[RPBE] hexagonal GaN (P6_3mc), wurtzite structure, under a constant hydrostatic tension of 2 GPa, in shear on (0001) along [1-100], other stresses relaxed, stress and strain counted from the hydrostatic state: true shear stress (at 21% shear strain) = 15.2 GPa, true shear stress (at 24.5% shear strain) = 16.7 GPa, true shear stress (at 28% shear strain) = 17.8 GPa, true shear stress (at 31.5% shear strain) = 18.6 GPa, true shear stress (at 33% shear strain) = 18.8 GPa, true shear stress (at 35% shear strain) = 18.6 GPa
[DFT-PBEsol] cubic Ge (Fd-3m), in shear on (001) along [110], other stresses relaxed: true shear stress (at 1.4% shear strain) = 0.82 GPa, true shear stress (at 3.5% shear strain) = 2.05 GPa, true shear stress (at 7% shear strain) = 3.94 GPa, true shear stress (at 10.5% shear strain) = 5.61 GPa, true shear stress (at 14% shear strain) = 7.14 GPa, true shear stress (at 17.5% shear strain) = 8.17 GPa
[rev-vdW-DF2] hexagonal C (P6_3/mmc), graphitic structure, in shear on (0001) along [1-100], other stresses relaxed (remark: so low a stress is rough, and there may be a later peak): true shear stress (at 1.4% shear strain) = 0.06 GPa, true shear stress (at 3.5% shear strain) = 0.14 GPa, true shear stress (at 5.2% shear strain) = 0.19 GPa, true shear stress (at 6.1% shear strain) = 0.20 GPa, true shear stress (at 6.6% shear strain) = 0.21 GPa, true shear stress (at 7% shear strain) = 0.20 GPa
[DFT-r2SCAN] cubic TiN (Fm-3m), under a constant hydrostatic pressure of 4 GPa, in shear on (110) along [1-10], other stresses relaxed, stress and strain counted from the hydrostatic state (remark: past the first instability in r2SCAN): true shear stress (at 14% shear strain) = 29.9 GPa, true shear stress (at 17.5% shear strain) = 32.6 GPa, true shear stress (at 21% shear strain) = 33.4 GPa, true shear stress (at 24.5% shear strain) = 32.8 GPa, true shear stress (at 28% shear strain) = 31.4 GPa